First-principles data

Q: What does HSE06 ΔSCF on r2SCAN geometries give for an O atom (neighbours Ga at 1.87 Å (which has 4 O), Zn at 1.90 Å (4 O), Zn at 2.03 Å (4 O); 3.64 Å from the defect) at an O vacancy (charge 0; the missing O was bonded to 1 Ga and 2 Zn; nearest metals Zn at 1.3 Å, Ga at 1.6 Å, Zn at 2.2 Å, Zn at 3.4 Å and Ga at 3.4 Å) in amorphous Ga-Zn oxide (Ga:Zn = 1:2) (remark: not checked against measurements; a learned potential made the glass)?
A: The O 1s binding energy relative to the average for oxygen in the defect-free film is -0.74 eV.

Q: What does HSE06 ΔSCF on r2SCAN+rVV10 geometries give for an O atom (in ClOV; bonded to V; accepting an H bond from O) of the adsorbed product of the step O-VOCl2* + H → O-VOCl* + HCl (earlier: VOCl3 binds at O-H and loses Cl as HCl) on α-cristobalite SiO2(101) with 4.9 single silanols per nm² (coverage 0.61 per nm²) (remark: not checked against measurements; the product may have lower forms)?
A: The chemical shift ΔE_b of the oxygen 1s binding energy relative to oxygen bonded to vanadium in VOCl3 vapour is -1.77 eV.

Task: estimate the HSE06 ΔSCF on r2SCAN geometries result for an O atom (neighbours Zn at 1.95 Å (which has 4 O), Zn at 1.96 Å (4 O), Zn at 1.96 Å (4 O), Zn at 2.01 Å (4 O)) in amorphous In-Zn-O with In:Zn = 1:5 (quenched sample no. 4, free of defects) (remark: not checked against measurements; a learned potential made the glass).
Answer: O 1s binding energy relative to the average for oxygen in the defect-free film 0.20 eV

Q: What does PBEsol ΔSCF on r2SCAN geometries give for the silicon–oxygen complex (Si_C–O_i) in 4H-silicon carbide (4H polytype, charge -2, on the C site with 4 Si at 1.88 to 1.90 Å, atom: O with 4 Si at 1.74 to 2.21 Å, part of the defect) (remark: such values missed their lab check)?
A: The O 1s core-level binding energy shift relative to substitutional O on the C site in charge state +2 is -5.11 eV.

Q: What does r2SCAN ΔSCF on r2SCAN+rVV10 geometries give for an O atom (bonded to C, and to 2 Zn of the surface) of intact adsorbed hexafluoroacetylacetone (enol) on hydroxyl-covered wurtzite-type ZnO(0001) bearing 5.6 bridge-bonded OH groups per square nanometer (adsorbed at a surface density of 0.92 × 10¹⁴ per cm²) (remark: not checked against measurements; the slab has an unscreened polarization field; a bond of the surface opens)?
A: The shift in O 1s binding energy from O bonded to C in gaseous Hhfac is -4.38 eV, the initial-state part of the O 1s shift (relative to O bonded to C in gaseous Hhfac) is -2.87 eV and the ΔE_FS, final-state contribution to the O 1s BE shift relative to O bonded to C in gaseous hfacH is -1.51 eV.

Q: What does r2SCAN ΔSCF on HSE06 geometries give for an O atom (bonded to 4 Zr at 2.11 to 2.50 Å; 2.1 Å from the defect's centre; 4.4 Å into the amorphous ZrO2 from the interface) at an O vacancy (charge +2; 5.5 Å into the amorphous ZrO2 from the interface) in a stack of amorphous ZrO2 film on amorphous Al2O3 (remark: atoms' shifts narrowly missed their lab check; one small model of the interface; includes a wider rearrangement of the stack)?
A: The O 1s BE shift vs. the same atom without the defect is 0.42 eV.

Q: What does HSE06 ΔSCF on r2SCAN+rVV10 geometries give for a surface O atom (bonded to 2 La, and to Ta of the adsorbate; 0.2 Å above the adsorbate-free surface's top heavy atom) beside the adsorbed product of the step O-H* + TaCl5 → O-TaCl4* + HCl on hexagonal La2O3(0001) hydroxylated to 10.0 OH groups/nm² (adsorbed at a surface density of 0.83 × 10¹⁴ per cm²) (remark: its lab check passed, but had no case like this; one of several forms of this termination; the surface is metastable, as it has a lower form; the substrate's O line converged slowly; the product may have lower forms; a little less sure, as it converged slowly)?
A: The O 1s binding energy shift relative to the substrate peak is 3.73 eV.

Q: What does HSE06 ΔSCF on r2SCAN geometries give for the silicon–silicon complex (Si_Y–Si_Y) in cubic yttria (charge +2, on the Y site with 6 O at 2.25 to 2.33 Å, atom: O with 1 Si at 1.66 Å and 2 Y at 2.30 to 2.32 Å, 1.7 Å from the defect) (remark: such values missed their lab check)?
A: The binding-energy shift of the O 1s photoemission peak from its position in the defect-free material is 1.21 eV.

Q: What does LAK ΔSCF on r2SCAN geometries give for an O atom (neighbours Ga at 1.85 Å (which has 5 O), Ga at 1.86 Å (3 O), Ga at 1.88 Å (5 O); 2.91 Å from the defect) at interstitial H (charge -1; as H on metal; nearest metals Ga at 1.5 Å, Ga at 2.2 Å, Ga at 2.6 Å, Ga at 3.2 Å and Ga at 3.3 Å) in amorphous In-Ga-O with In:Ga = 1:5 (remark: not checked against measurements; a learned potential made the glass; usually not the lowest form at this charge; without the cell's charged background, about 0.2 eV higher per unit of positive charge)?
A: The O 1s binding energy relative to the average for oxygen in the defect-free film is 0.09 eV.

Task: estimate the HSE06 ΔSCF on r2SCAN geometries result for the silicon–copper complex (Si_Hf–Cu_i) in m-hafnia (charge +3, atom: O with 1 Cu at 1.82 Å, 1 Si at 1.86 Å and 2 Hf at 2.43 to 2.52 Å, 1.8 Å from the defect) (remark: such values missed their lab check).
Answer: O 1s XPS chemical shift vs. the equivalent site in the defect-free crystal 1.91 eV and O 1s binding energy minus its site-averaged value in the defect-free lattice 1.65 eV

Task: estimate the LAK ΔSCF on r2SCAN geometries result for an O atom (neighbours Zn at 1.94 Å (which has 3 O), Ga at 1.94 Å (4 O), Ga at 1.97 Å (4 O), Zn at 2.37 Å (4 O); 2.0 Å from the defect) at an O vacancy (charge +2; the missing O was bonded to 2 Ga and 1 Zn; nearest metals Ga at 1.6 Å, Ga at 2.0 Å, Zn at 2.4 Å, Ga at 3.3 Å and Zn at 3.3 Å) in a-InGaZnO (In:Ga:Zn = 1:3:6) (remark: not checked against measurements; a learned potential made the glass; includes a lasting rearrangement of the glass; without the cell's charged background, about 0.2 eV higher per unit of positive charge).
Answer: O 1s binding energy relative to the average for oxygen in the defect-free film 1.08 eV

Q: What does r2SCAN ΔSCF give for an added O atom (bonded to 3 W at 2.06 to 2.17 Å and 1 Al at 2.17 Å; 1.4 Å outside the electrode's outer plane) at interstitial O (1.4 Å outside the electrode's outer plane) in a stack of metal-insulator-metal stack (amorphous Al2O3, W(110) electrodes, O excess of 6.2 atoms/nm²) (remark: atoms' shifts narrowly missed their lab check; one small model of the interface; the stack has a lower, rebuilt form; the shift's zero is unsure by a few tenths of an eV)?
A: The O 1s binding energy minus its average over sites 3 to 5.5 Å from the metal in amorphous Al2O3 without the defect is -1.36 eV.